First-principles data

Q: What does DFT-PBEsol give for a gold dopant on a magnesium site (site 3 of 3) in orthorhombic ordered BaMg2Sn1.5Ge0.5 (C222) (1 of 12 replaced)?
A: The density of states within about 0.4 eV of the Fermi level is 0.335 states/eV per atom.

Q: What does DFT-HSE06 give for Sr2Pt4Si3 (C2) (remark: doubtful: the cell's symmetry or starting geometry may have kept it from a lower structure)?
A: The density of states within about 0.4 eV of the Fermi level is 0.435 states/eV per atom.

Q: What does SG4 give for monoclinic Cu8In3Sn (Cm)?
A: The density of states within about 0.4 eV of the Fermi level is 0.224 states/eV per atom.

Q: What does rev-vdW-DF2 give for a tantalum dopant on a niobium site (14-fold site) in tetragonal MoNb5Ti2 (I4/mmm) (1 of 20 replaced)?
A: The density of states within about 0.4 eV of the Fermi level is 1.464 states/eV per atom.

Q: What does optB88-vdW give for a neutral Cu-on-Nb antisite in NbCuAl (I4mm) (27-atom cell)?
A: The density of states within about 0.4 eV of the Fermi level is 0.436 states/eV per atom.

Q: What does OFR2 give for hexagonal tantalum ditelluride (P-6m2)?
A: The density of states within about 0.4 eV of the Fermi level is 0.721 states/eV per atom.

Task: estimate the DFT-r2SCAN result for a thallium dopant on a gallium site (site 1 of 3) in orthorhombic AgBa2Ga4Ge3 (C222) (1 of 12 replaced).
Answer: density of states within about 0.4 eV of the Fermi level 0.333 states/eV per atom

Task: estimate the r²SCAN+D3(BJ) result for rhombohedral Ba5LiNb4O15 (R-3m).
Answer: density of states within about 0.4 eV of the Fermi level 0.148 states/eV per atom